{"compound": "monoclinic Cu2HgSiSeS2Te", "space_group": "Cm", "method": "PBEsol", "remark": "doubtful", "hole effective mass (harmonic mean over directions) [mₑ]": 0.677}
{"compound": "AgRu7", "space_group": "Fm-3m", "method": "revTPSS", "remark": "doubtful", "electronic density of states near the Fermi level (within about 0.2 eV) [states/eV per atom]": 1.245}
{"compound": "hexagonal intermetallic Y3Au2Pd3", "space_group": "P-62m", "method": "PET-OMat-S (machine-learned potential)", "heat of formation [eV/atom]": -0.89}
{"compound": "rhombohedral SrCO3 (strontium carbonate)", "space_group": "R32", "lab value": "SrCO3 (strontianite, Pnma): density = 3.72 g/cm³", "method": "HSE06", "crystallographic density Dx [g/cm3]": 3.353, "mean nearest-neighbor separation [Å]": 1.535, "cell parameter a [Å]": 5.165, "length of lattice vector c [Å]": 9.493, "average distance from the Sr site to its 6 nearest neighbors [Å]": 2.531}
{"compound": "hexagonal ScCuGe (scandium copper germanide)", "space_group": "P6_3/mmc", "method": "PET-OMat-S (machine-learned potential)", "B0 [GPa]": 96}
{"compound": "rhombohedral RbICl6", "space_group": "R-3m", "method": "LAK", "median photon energy hν for optical transitions [eV]": 4.243}
{"compound": "Y4SiGeTe2", "space_group": "Imma", "system": "Imma order with 62% unlike pairs", "method": "r²SCAN", "cell volume per atom [Å^3/atom]": 27.5}
{"compound": "orthorhombic Ni8Al2P (nickel aluminum phosphide)", "space_group": "Immm", "method": "r²SCAN", "electronic density of states near the Fermi level (within about 0.4 eV) [states/eV per atom]": 0.693}
{"compound": "monoclinic C8H10N2", "space_group": "P2_1/c", "system": "under an applied pressure of 2 GPa", "method": "optB88-vdW", "remark": "doubtful", "me* [mₑ]": 1.76}
{"compound": "orthorhombic Mg5BeNiSe8 (magnesium beryllium nickel selenide)", "space_group": "Immm", "method": "PET-MAD-S 1.6 (machine-learned potential)", "lowest zone-centre optic mode frequency (negative when imaginary) [cm-1]": -194.0}
{"compound": "YPo", "space_group": "Fm-3m", "method": "r²SCAN", "remark": "without LO-TO splitting", "highest-frequency Γ mode without LO–TO splitting [cm-1]": 147}
{"compound": "tetragonal intermetallic Mg2Hf2Sc", "space_group": "I4/mmm", "method": "PET-OMat-S (machine-learned potential)", "polycrystalline shear modulus in the Voigt-Reuss-Hill approximation [GPa]": 32.84, "Young's modulus E in the Hill approximation [GPa]": 84.33, "elastic stiffness constant C11 [GPa]": 106.5, "elastic stiffness constant C12 [GPa]": 38.59, "elastic stiffness constant C13 [GPa]": 50.87, "elastic stiffness constant C33 [GPa]": 91.97}
{"compound": "tetragonal CsAuBr3 perovskite", "space_group": "I4/mmm", "system": "-2.4% biaxial strain in the (001) plane, other dimensions held", "method": "r²SCAN", "hole effective mass (harmonic mean over directions) [mₑ]": 0.139, "energy difference ΔE with respect to the unstrained lattice [meV per atom]": 6.588, "mean in-plane stress σ∥ (positive = tensile) [GPa]": -1.310}
{"compound": "tetragonal intermetallic Mg6ZnAl", "space_group": "P4/mmm", "method": "PET-OMAD-S (machine-learned potential)", "B0 [GPa]": 40}
{"compound": "Ti3C", "space_group": "Cmcm", "method": "PBEsol", "heat of formation [eV/atom]": -0.40}
{"compound": "LiCuVF6", "space_group": "P312", "method": "CHGNet 0.3.0 (machine-learned potential)", "lowest zone-centre optic mode frequency (negative when imaginary) [cm-1]": 109.4}
{"compound": "orthorhombic intermetallic FeCo4Pt6Rh", "space_group": "Pmm2", "method": "SevenNet-l3i5 (machine-learned potential)", "remark": "without LO-TO splitting", "highest-frequency Γ mode without LO–TO splitting [cm-1]": 260}
{"compound": "cubic potassium hexachlorotellurate", "space_group": "Fm-3m", "system": "at the lattice parameters of Rb2TeCl6", "method": "HSE06@PBE", "computed minimum direct band gap [eV]": 3.557}
{"compound": "monoclinic W2O5 (tungsten pentoxide)", "space_group": "C2/c", "system": "-3% (001) biaxial strain", "method": "r²SCAN", "maximum distance from W to its first-shell neighbors [Å]": 2.097, "perpendicular strain ε⊥ along the (001) normal [%]": 3.454}
{"compound": "monoclinic Mg4Ag2Au4InHg", "space_group": "P2/m", "method": "HSE06", "cell volume per atom [Å^3/atom]": 18.5}
{"compound": "tetragonal Ba2SrHf3O9 (barium strontium hafnium oxide)", "space_group": "P4/mmm", "system": "under an applied pressure of 3 GPa", "method": "GLLB-SC", "computed electronic band gap [eV]": 6.70}
{"compound": "monoclinic AsOF", "space_group": "Cc", "system": "+3% equibiaxial strain in (100), other strain components zero", "method": "DD-r2SCANH", "computed minimum direct band gap [eV]": 7.632}
{"compound": "cubic intermetallic W2CrMn", "space_group": "Fm-3m", "method": "SCAN", "cell volume per atom [Å^3/atom]": 13.3}
{"compound": "hexagonal intermetallic Y3FeIn5", "space_group": "P-62m", "method": "HISS", "remark": "not the ground state", "electronic density of states near the Fermi level (within about 0.2 eV) [states/eV per atom]": 0.296, "spin polarisation near the Fermi level [%]": 11.46, "maximum site-projected spin moment [μB]": 3.215}
{"compound": "hexagonal Ti2CSb", "space_group": "P6_3/mmc", "method": "PBEsol", "electronic density of states near the Fermi level (within about 0.2 eV) [states/eV per atom]": 0.666, "polycrystalline shear modulus in the Voigt-Reuss-Hill approximation [GPa]": 62.94, "Young's modulus E in the Hill approximation [GPa]": 165.8, "elastic stiffness constant C11 [GPa]": 217.9, "elastic stiffness constant C12 [GPa]": 152.0, "elastic stiffness constant C13 [GPa]": 92.77}
{"compound": "tetragonal CuBeSe2 (copper beryllium selenide)", "space_group": "I-42d", "system": "[110] axis strained uniaxially by +0.5%", "method": "PBEsol+DMFT", "largest persistent d-electron local moment in the paramagnet [μB]": 0.035, "largest unscreened (instantaneous) d-shell local moment [μB]": 0.452, "quasi-particle mass in units of the bare band mass": 1.019}
{"compound": "CaSe2", "space_group": "C2/c", "method": "GW (G₀W₀@PBE)", "computed electronic band gap [eV]": 1.48}
{"compound": "monoclinic intermetallic IrCo2Ni8", "space_group": "C2/m", "system": "[010] axis strained uniaxially by -3%", "method": "r²SCAN", "computed electronic band gap [eV]": 0.00}
{"compound": "trigonal ZrPt4S7Se3", "space_group": "P3m1", "system": "-0.8% (0001) biaxial strain", "method": "r2SCAN+rVV10", "cell volume per atom [Å^3/atom]": 20.0}
{"compound": "L10 NbIr", "system": "under uniaxial strain of +2% in the [001] direction, other dimensions fixed", "method": "HSEsol", "electronic density of states near the Fermi level (within about 0.2 eV) [states/eV per atom]": 0.627, "⟨vF⟩ [10⁵ m/s]": 8.379}
{"compound": "monoclinic Sc3TiN4 (scandium titanium nitride)", "space_group": "P2/c", "method": "MACE-MPA-0 (machine-learned potential)", "cell volume per atom [Å^3/atom]": 10.9}
{"compound": "CuAu-ordered copper indium sulfide", "space_group": "P-4m2", "system": "+1.6% equibiaxial strain in (001), other strain components zero", "method": "PET-OMAD-S (machine-learned potential)", "energy difference ΔE with respect to the unstrained lattice [meV per atom]": 5.045, "mean in-plane stress σ∥ (positive = tensile) [GPa]": 2.344}